First-principles data

[Zr(NO<sub>3</sub>)(OH)(H<sub>2</sub>O)<sub>5</sub>]2+ (solvent: water), dodecahedral, singlet, ligand bound by 2 O; ligand, in any protonation state: nitrate
functional: ωB97M-V/SMD//B3LYP-D4 with no outer waters
lowest Wiberg bond order from Zr to the ligand's O: 0.30
highest Wiberg bond order from Zr to the ligand's O: 0.37
Wiberg bond index (WBI) between Zr and the hydroxo ligand: 0.98
lowest Zr–OH2 Wiberg bond index: 0.31
max Wiberg BO for Zr–aqua bonds: 0.40